crystal, space group, case, method, remark, εzz (z normal to the (0001) plane) [%]
hexagonal InGaO₃, -, -2% (0001) biaxial strain, DFT (PBEsol), -, 1.889
NaCrSe₂, "R3̄m, rhombohedral", +1% (0001) biaxial strain, r2SCAN meta-GGA, -, -0.695
ordered Sc₀.₅In₀.₅N, "P3m1, trigonal", -2% (0001) biaxial strain, DFT (PBEsol), -, 2.470
SnZnS₂, "R3m, rhombohedral", +2.4% (0001) biaxial strain, rev-vdW-DF2, doubtful, -1.473